DFT results

compound & symmetry & method & result & measured \\
\hline
Nb2Te6Ti & #12 & rev-vdW-DF2 & density ρ 7.01 g cm⁻³; formation energy ΔE_cp relative to the most competing phases 25 meV per atom; total density of states (TDOS) at E_F 0.69 per eV per atom & - \\
Bi4SSb3 & #6 & r2SCAN+rVV10 & density ρ 8.17 g cm⁻³; formation energy ΔE_cp relative to the most competing phases 94 meV per atom; E_coh 2.69 eV per atom; total density of states (TDOS) at E_F 0.37 per eV per atom & - \\
NiCd4In7Sn4As16 & I-4 & r2SCAN+rVV10 & density ρ 5.67 g cm⁻³; formation energy ΔE_cp relative to the most competing phases 48 meV per atom; E_coh 3.08 eV per atom; total density of states (TDOS) at E_F 0.05 per eV per atom & - \\
BaGaAlSe4 & P4/nbm & r2SCAN+rVV10 & density ρ 4.56 g cm⁻³; formation energy ΔE_cp relative to the most competing phases 6 meV per atom; E_coh 4.22 eV per atom & - \\
1T-MoS2 & - & optB86b-vdW & density ρ 5.02 g cm⁻³; formation energy ΔE_cp relative to the most competing phases 270 meV per atom; total density of states (TDOS) at E_F 0.42 per eV per atom & MoS2 (hexagonal, molybdenite, P63/mmc): density = 5.06 g/cm³ (288 K) \\
Ca2Ta2O7 & Fd-3m & r2SCAN+rVV10 & density ρ 6.54 g cm⁻³; formation energy ΔE_cp relative to the most competing phases 16 meV per atom; E_coh 7.09 eV per atom & - \\
As2SbSn3 & #164 & r2SCAN+rVV10 & density ρ 6.92 g cm⁻³; formation energy ΔE_cp relative to the most competing phases 23 meV per atom; E_coh 3.27 eV per atom; total density of states (TDOS) at E_F 0.32 per eV per atom & - \\
LiSe4Sn3 & #139 & r2SCAN+rVV10 & density ρ 5.75 g cm⁻³; formation energy ΔE_cp relative to the most competing phases 29 meV per atom; E_coh 3.48 eV per atom; total density of states (TDOS) at E_F 0.33 per eV per atom & - \\
Se5Zr & #63 & r2SCAN+rVV10 & density ρ 5.11 g cm⁻³; formation energy ΔE_cp relative to the most competing phases 37 meV per atom; E_coh 4.04 eV per atom; total density of states (TDOS) at E_F 0.01 per eV per atom & - \\
AgSi29N40 & P1 & DFT-r2SCAN & density ρ 3.34 g cm⁻³; formation energy ΔE_cp relative to the most competing phases 108 meV per atom; E_coh 5.84 eV per atom & - \\
In2CrTe4 & P-3m1 & optB86b-vdW & density ρ 5.74 g cm⁻³; formation energy ΔE_cp relative to the most competing phases 57 meV per atom; total density of states (TDOS) at E_F 0.36 per eV per atom & - \\
CaF6Sn & #148 & r2SCAN+rVV10 & density ρ 3.80 g cm⁻³; formation energy ΔE_cp relative to the most competing phases -71 meV per atom; E_coh 4.69 eV per atom & - \\